monoclinic F8 Mo1 Na1 Pb2 [#10] by r²SCAN+U shifted to the HSE06 gap -> refractive index at 589 nm (at 28° from a) 1.74, refractive index at 589 nm (at 34° from c) 1.76, refractive index at 589 nm (along b) 1.77